compound	theory	remark	result
F-43m BAs(110) on P4/nmm LaOF(100)	r2SCAN+rVV10 with HSE06 band edges	-	valence offset (film less substrate) 1.02 eV; conduction offset (film less substrate) -3.62 eV
Mg0.25Zn0.75O/Mg0.125Zn0.875O on Mg0.25Zn0.75O(0001)	HSE06 + SOC	this method failed a lab check: barrier for holes	hole barrier from the first layer into the second -0.102 eV
ZrPd3/ZnO(0001) Schottky contact	r2SCAN with HSE06 band edges	this method failed its lab check	electron barrier -1.09 eV; hole barrier 3.58 eV
film of P6_3/mmc Re(0001) on R-3m B6P(10-11)	r2SCAN+rVV10	-	shortest distance across 2.26 Å; interface dipole -0.60 eV